Computed values

Q: What does PBEsol give for the band of the O-H stretch of hydrogen-bonded OH bonded to Si (the higher in wavenumber of 2 such; one mode per cell) at the reacting site after the step O-H* + SiMe3(NC4H8) → O-SiMe2(NC4H8)* + CH4 on α-cristobalite SiO2(101) surface with 4.9 single silanol groups per nm² (1.6 nm² surface cell) (remark: such values missed their lab check in r2SCAN+rVV10; the product may have lower forms)?
A: The ν̃_harm is 3265 1/cm.

Q: What does r2SCAN give for Cu on Zn's site next to interstitial Li in wurtzite ZnO (space group P63mc) (charge +1, C1 symmetry, local vibrational mode: the 2nd highest of 2, mostly of atoms other than the defect's Li, in a phonon gap) (remark: its lab check passed, but had no case like this)?
A: The ν_harm is 308 1/cm and the harmonic vibrational frequency with ¹⁸O substituted for ¹⁶O at an O site 1.88 Å from the defect Li atom is 299 1/cm.

Task: estimate the PBEsol at r2SCAN's lattice result for an oxygen substitutional on phosphorus complexed with a phosphorus-on-indium antisite defect (OP–PIn) in InP (indium phosphide) (charge +1, C3v symmetry, local vibrational mode: the 3rd highest of 7 found about its light atoms) (remark: further local modes may be missing).
Answer: harmonic vibrational frequency (64-site supercell, single k-point) 366 1/cm

Q: What does rev-vdW-DF2 give for the band of the bend of H bonded to Si and Sn (the higher in wavenumber of 2 such; one mode per cell) at the reacting site after the step SnH4(g) → SnH3* + H* (at neighbouring atoms of two dimers in one row (bare Si and bare Ge)) on bare silicon (001) surface with a 2×1 reconstruction (2.4 nm² surface cell) (remark: the product may have lower forms)?
A: The ν̃_harm is 637 1/cm.

Q: What does PBEsol give for the band of the C-O stretch of CO bonded to Ru (mixed with the C-O stretch of CO bonded to W; one mode per cell) at the reacting site after the step W(CO)6 → W(CO)5* + CO* on bare Ru(0001) (1.0 nm² cell) (remark: such values missed their lab check in r2SCAN+rVV10; the product may have lower forms)?
A: The ν̃_harm is 1986 1/cm.

Task: estimate the PBEsol result for a nitrogen substitutional on selenium complexed with a selenium vacancy (NSe–VSe) in 2H-tungsten diselenide (2H polytype, at the measured lattice, charge 0, C1 but nearly C3v symmetry, local vibrational mode: the 3rd highest of 3).
Answer: ν_harm 456 1/cm

Q: What does PBEsol give for the band of the O-H stretch of weakly hydrogen-bonded OH bonded to three La (2 modes per cell) at the reacting site after the step O-H* + MoO2Cl2 → O-MoO2Cl* + HCl on hydroxylated h-La2O3(0001) slab carrying 10.0 OH groups per nm² (1.2 nm² surface cell) (remark: such values missed their lab check in r2SCAN+rVV10; one of several forms of this termination; the product may have lower forms)?
A: The intensity-weighted average harmonic wavenumber is 3608 1/cm.

Task: estimate the rev-vdW-DF2 result for the band of the antisymmetric C-H stretch of CH3 bonded to C (mixed with the antisymmetric C-H stretch of CH2 bonded to C and Zn; 3 modes per cell) at the reacting site before the step O-H* + O-ZnEt* → (O)2Zn* + C2H6 (earlier: ZnEt2 binds at O-H and loses Et as C2H6) on a-InGaZnO4 surface at a coverage of 6.9 OH/nm² (1.2 nm² surface cell) (remark: such values missed their lab check in r2SCAN+rVV10; one small patch, and a learned potential made the glass).
Answer: intensity-weighted average harmonic wavenumber 2984 1/cm

Task: estimate the PBEsol result for the band of the symmetric C-H stretch of CH3 bonded to Pt (2 modes per cell) at the reacting site after the step Pt(MeCp)Me3 → Pt(MeCp)Me2* + Me* on clean Ir(111) (1.0 nm² surface cell) (remark: such values missed their lab check in r2SCAN+rVV10; other bonds also changed, which the equation doesn't show; the product may have lower forms).
Answer: intensity-weighted average harmonic wavenumber 2928 1/cm

Q: What does r2SCAN give for P on Te's site next to P on Te's site in zinc-blende CdTe (space group F-43m) (charge +2, C1 symmetry, local vibrational mode: the 4th highest of 7 found about its light atoms, shared by the defect's P and P)?
A: The ν_harm is 261 1/cm.

Task: estimate the r2SCAN result for a silicon substitutional on yttrium complexed with an oxygen vacancy (SiY–VO) in cubic yttrium oxide (space group No. 206) (charge -3, C1 symmetry, local vibrational mode: the only one, mainly a stretch of O-Si) (remark: its lab check passed, but had no case like this).
Answer: ν_harm 714 1/cm, harmonic vibrational frequency with silicon-30 substituted for the defect's silicon-28 atom 710 1/cm and harmonic vibrational frequency with ¹⁸O substituted for ¹⁶O at an O site 1.77 Å from the defect Si atom 687 1/cm

Q: What does r2SCAN+rVV10 give for the band of the Si-N stretch of NH2 bonded to Ru and Si (mixed with the motion of the slab's own bonds; one mode per cell) at the reacting site after the step Ru(dmbd)(CO)3 → Ru(dmbd)(CO)2* + CO (dmbd = 2,3-dimethylbutadiene) on β-Si3N4(0001) (NH2: 6.0 nm⁻², NH: 6.0 nm⁻²) (1.5 nm² surface cell) (remark: such values missed their lab check in r2SCAN+rVV10; the product may have lower forms)?
A: The ν̃_harm is 761 1/cm.

Q: What does HSE06 at r2SCAN's lattice give for a silicon substitutional on aluminum complexed with a silicon substitutional on aluminum (SiAl–SiAl) in AlAs (aluminum arsenide) (charge 0, Cs symmetry, local vibrational mode: the 3rd highest of 6 found about its light atoms, mostly of atoms other than the defect's Si and Si, in a phonon gap) (remark: its lab check passed, but had no case like this; the defect has a further local mode, which wasn't calculated)?
A: The harmonic vibrational frequency (64-site supercell, single k-point) is 321 1/cm.

Q: What does HSE06 at r2SCAN's lattice give for a boron substitutional on silicon complexed with an oxygen vacancy (BSi–VO) in zircon-type hafnium silicate (charge +1, Cs symmetry, local vibrational mode: the 3rd highest of 3, in a phonon gap) (remark: its lab check passed, but had no case like this)?
A: The ν_harm is 742 1/cm.

Task: estimate the PBEsol at r2SCAN's lattice result for a zirconium substitutional on aluminum complexed with a nitrogen interstitial (Zr_Al–N_i) in AlN (aluminum nitride) (charge +1, C1 but nearly Cs symmetry, local vibrational mode: the only one, mainly a stretch of N-N) (remark: the structure changed as it relaxed).
Answer: ν_harm 1275 1/cm

Q: What does PBEsol give for the band of the umbrella of CH3 bonded to Al (the lower in wavenumber of 2 such; one mode per cell) at the reacting site after the step O-SiMe3* + Al2Me6 → O-Al2Me5* + SiMe4 (earlier: SiMe3(NMe2) binds at O-H and loses NMe2 as HNMe2) on hydroxyl-covered (0001) face of alpha-Al2O3 with 15.3 bridged OH groups/nm² (1.4 nm² surface cell) (remark: such values missed their lab check in r2SCAN+rVV10; the product may have lower forms)?
A: The ν̃_harm is 1027 1/cm.